First-principles data

When the gas-phase reaction NbF4(NEtMe) → NbF4 + NEtMe is calculated with PBE0-D3(BJ), the Nb-N distance to the leaving ligand in the reactant is 1.907 Å, the total Wiberg-Mayer bond order to the leaving ligand is 1.17, the relaxed force constant of the bond that breaks is 404 N/m, the Bader charge on the leaving ligand in the reactant is -0.30 e and the electronic dissociation energy to unrelaxed fragments is 399 kJ/mol.

When the gas-phase reaction NbF4(NH2) → NbF4 + NH2 is calculated with PBE0-D3(BJ), the Nb-N distance to the leaving ligand in the reactant is 1.936 Å, the total Wiberg-Mayer bond order to the leaving ligand is 1.14, the relaxed force constant of the bond that breaks is 405 N/m, the Bader charge on the leaving ligand in the reactant is -0.41 e and the electronic dissociation energy to unrelaxed fragments is 405 kJ/mol.

When the gas-phase reaction NbO(NMe2)3 → NbO(NMe2)2 + NMe2 is calculated with PBE0-D3(BJ), the Nb-N distance to the leaving ligand in the reactant is 1.991 Å, the total Wiberg-Mayer bond order to the leaving ligand is 0.93, the relaxed force constant of the bond that breaks is 322 N/m, the Bader charge on the leaving ligand in the reactant is -0.51 e and the electronic dissociation energy to unrelaxed fragments is 377 kJ/mol.

We ran PBE0-D3(BJ) on the gas-phase reaction NbF4(NiPr2) → NbF4 + NiPr2 and found that its Nb-N distance to the leaving ligand in the reactant is 1.905 Å, its total Wiberg-Mayer bond order to the leaving ligand is 1.20, its relaxed force constant of the bond that breaks is 416 N/m, its Bader charge on the leaving ligand in the reactant is -0.27 e and its electronic dissociation energy to unrelaxed fragments is 414 kJ/mol.